Simulation summary

1. Mo [Im-3m], C-P pair (interstitial C and P on Mo's site), 108-site supercell, 2.76 Å apart, sharing no host neighbours, C beside 5 Mo: r²SCAN displacement of P off the lattice site 0.39 Å